First-principles data

We ran r2SCAN+rVV10 on MeSH adsorbed on Si(111), with one H on each top Si atom (adsorbed as the whole molecule, 0.87 per square nanometre) and found that its substrate deformation energy E_def,sub is 0.01 eV, its E_def(adsorbate) is 0.00 eV, its interaction term of the adsorption energy, with adsorbate and surface in their deformed geometries is -0.21 eV, its ΔEc,nl on adsorption (nonlocal dispersion term) is -0.14 eV, its zero-point vibrational energy difference upon adsorption is 0.01 eV and its highest harmonic wavenumber of the adsorbate is 3138 cm⁻¹.
We ran r2SCAN+rVV10 on AsH₃* on rutile SnO₂(110) fluorinated with 4.7 on-top and 4.7 bridging F per nm² (adsorbed as the whole molecule, 0.78 per square nanometre) and found that its substrate deformation energy E_def,sub is 0.02 eV, its E_def(adsorbate) is 0.04 eV, its interaction term of the adsorption energy, with adsorbate and surface in their deformed geometries is -0.44 eV, its ΔEc,nl on adsorption (nonlocal dispersion term) is -0.16 eV, its zero-point vibrational energy difference upon adsorption is 0.04 eV and its highest harmonic wavenumber of the adsorbate is 2271 cm⁻¹.
We ran r2SCAN+rVV10 on the CHF₃/MgO(100) adsorption system with a bare substrate (adsorbed as the whole molecule, 0.71 per square nanometre) and found that its substrate deformation energy E_def,sub is 0.02 eV, its E_def(adsorbate) is 0.01 eV, its interaction term of the adsorption energy, with adsorbate and surface in their deformed geometries is -0.41 eV, its ΔEc,nl on adsorption (nonlocal dispersion term) is -0.16 eV, its zero-point vibrational energy difference upon adsorption is 0.02 eV and its highest harmonic wavenumber of the adsorbate is 3144 cm⁻¹.
We ran r2SCAN+rVV10 on TDMA-Sn on a bare Pd(111) slab (adsorbed as the whole molecule, 0.95 per square nanometre) (remark: partly dissociated, with a bond stretched by over 18%) and found that its substrate deformation energy E_def,sub is 0.08 eV, its E_def(adsorbate) is 2.99 eV, its interaction term of the adsorption energy, with adsorbate and surface in their deformed geometries is -7.13 eV and its ΔEc,nl on adsorption (nonlocal dispersion term) is -1.39 eV.
We ran r2SCAN+rVV10 on CH4 adsorbed on bare Nb(110) (coverage 0.81 per nm², intact) and found that its substrate deformation energy E_def,sub is 0.02 eV, its E_def(adsorbate) is 0.01 eV, its interaction term of the adsorption energy, with adsorbate and surface in their deformed geometries is -0.17 eV, its ΔEc,nl on adsorption (nonlocal dispersion term) is -0.12 eV, its zero-point vibrational energy difference upon adsorption is 0.01 eV and its highest harmonic wavenumber of the adsorbate is 3150 cm⁻¹.
We ran r2SCAN+rVV10 on AsH3 adsorbed on amorphous Al2O3 with 7.2 F per nm² (coverage 0.90 per nm², intact) (remark: one small patch, and a learned potential made the glass; the surface is metastable, as it has a lower form) and found that its substrate deformation energy E_def,sub is 0.24 eV, its E_def(adsorbate) is 0.07 eV, its interaction term of the adsorption energy, with adsorbate and surface in their deformed geometries is -1.01 eV, its ΔEc,nl on adsorption (nonlocal dispersion term) is -0.14 eV, its zero-point vibrational energy difference upon adsorption is 0.06 eV and its highest harmonic wavenumber of the adsorbate is 2291 cm⁻¹.
When SiMe3Cl adsorbed on hydroxylated monoclinic ZrO2(001), with 7.5 bridging OH per nm² (adsorbed as the whole molecule, 0.93 per square nanometre) is calculated with r2SCAN+rVV10 (remark: at best metastable, as a reacted form is lower in r2SCAN+rVV10), the substrate deformation energy E_def,sub is 0.07 eV, the E_def(adsorbate) is 0.03 eV, the interaction term of the adsorption energy, with adsorbate and surface in their deformed geometries is -0.75 eV and the ΔEc,nl on adsorption (nonlocal dispersion term) is -0.35 eV.
When H₂ adsorbed on hydroxylated m-HfO₂(001), 7.6 bridging OH nm⁻² (adsorbed as the whole molecule, 0.95 per square nanometre) is calculated with r2SCAN+rVV10, the substrate deformation energy E_def,sub is 0.01 eV, the E_def(adsorbate) is 0.00 eV, the interaction term of the adsorption energy, with adsorbate and surface in their deformed geometries is -0.14 eV, the ΔEc,nl on adsorption (nonlocal dispersion term) is -0.06 eV, the zero-point vibrational energy difference upon adsorption is 0.08 eV and the highest harmonic wavenumber of the adsorbate is 4318 cm⁻¹.
We ran r2SCAN+rVV10 on RuCp2 adsorbed on AlN(0001), with three F for every four top Al atoms (adsorbed as the whole molecule, 1.00 per square nanometre) (remark: the slab has an unscreened polarization field; a bond of the surface opens) and found that its substrate deformation energy E_def,sub is 1.89 eV, its E_def(adsorbate) is 0.16 eV, its interaction term of the adsorption energy, with adsorbate and surface in their deformed geometries is -3.98 eV and its ΔEc,nl on adsorption (nonlocal dispersion term) is -0.60 eV.
We ran r2SCAN+rVV10 on BF₃ on the clean bixbyite In₂O₃(111) surface (adsorbed as the whole molecule, 0.56 per square nanometre) and found that its substrate deformation energy E_def,sub is 0.35 eV, its E_def(adsorbate) is 2.32 eV, its interaction term of the adsorption energy, with adsorbate and surface in their deformed geometries is -4.75 eV, its ΔEc,nl on adsorption (nonlocal dispersion term) is -0.22 eV, its zero-point vibrational energy difference upon adsorption is 0.02 eV and its highest harmonic wavenumber of the adsorbate is 1250 cm⁻¹.
When Cl₂ adsorbed on θ-TaN(0001) terminated by a complete layer of NH at the sites of the next N (adsorbed as the whole molecule, 1.12 per square nanometre) is calculated with r2SCAN+rVV10 (remark: an idealized termination; at best metastable, as a reacted form is lower in r2SCAN+rVV10), the substrate deformation energy E_def,sub is 0.02 eV, the E_def(adsorbate) is 0.38 eV, the interaction term of the adsorption energy, with adsorbate and surface in their deformed geometries is -0.95 eV, the ΔEc,nl on adsorption (nonlocal dispersion term) is -0.13 eV, the zero-point vibrational energy difference upon adsorption is -0.01 eV and the highest harmonic wavenumber of the adsorbate is 269 cm⁻¹.